Computed values

orthorhombic Ga₃Pt₅ in Cmmm, zinc-on-gallium substitution (Zn_{Ga}) (next to 2 Ga and 10 Pt), 1 in 12 by DFT-r2SCAN -> DOS near E_F (about ±0.4 eV) 0.268 states/eV per atom
Sb2SeSTe in Pm by PBE+D3(BJ) -> mass per unit volume 5.946 g/cc, average nearest-neighbour interatomic distance 2.839 Å, lattice parameter along the a axis 7.015 Å, b-axis length 4.056 Å, c lattice constant 9.736 Å, angle β between the conventional lattice vectors a and c 103.6 deg
monoclinic MoW₂Si₃Ge₃ in C2 by DFT-PBE -> formation energy per atom -0.05 eV/atom
hexagonal NbS₂ (niobium disulfide) in P6₃/mmc, neutral nitrogen interstitial (Nᵢ), 24-atom cell by r2SCAN+rVV10 (remark: doubtful) -> DOS near E_F (about ±0.4 eV) 0.433 states/eV per atom
bct tin(100) slab in I4/mmm, 9.9 Å film by DFT-PBEsol -> average nearest-neighbour interatomic distance 3.184 Å, slab thickness d between the centres of the outermost atoms 7.676 Å, smallest interatomic separation 3.156 Å
orthorhombic ZnMg₃O₄ in Pmm2, under +0.75% of biaxial strain in the (010) plane ({0001} on the underlying hexagonal axes) by DFT-PBE -> calculated maximum gap around the Fermi energy 1.849 eV, calculated energy of the lowest unoccupied state relative to the highest occupied state 1.849 eV
monoclinic Sn₂Ni₃Ag₂(010) slab in Cm, 6.0 Å film by DFT (LDA) -> DOS near E_F (about ±0.2 eV) 0.738 states/eV per atom
monoclinic PdPtSe₂S₂(010) slab in P2₁/c, 5.6 Å film by DFT-r2SCAN -> calculated lowest direct bandgap 0.473 eV